Calculated properties

## Mo (Im-3m, cubic), defect pair of interstitial hydrogen and off-center fluorine substituting for molybdenum, supercell of 108 sites, d(F–H) = 2.33 Å, 2 host neighbors in common, CN(F–Mo) = 5, CN(H–Mo) = 4
PBEsol on rescaled r2SCAN geometries results
remark: not checked against measurements; may include binding to the vacancy beside F; the interaction reaches far, so further shells and periodic images may matter
binding energy (positive for attraction): 0.262 eV

## monoclinic HfO2 (P2_1/c, monoclinic), Al–Nb defect pair (Al_Hf–Nb_Hf), charge +1, spin 1/2, about C1 symmetry, nucleus: Al with 6 O at 1.84 to 2.09 Å, part of the defect, 2.07 Å from the atom with the most spin
PBEsol on HSE06 geometries results
remark: a lower, rearranged state exists; the isotropic part lacks core polarization
isotropic hyperfine parameter a for ²⁷Al: -16.5 MHz
²⁷Al dipolar hyperfine coupling b (A∥ = a_iso + 2b): 0.49 MHz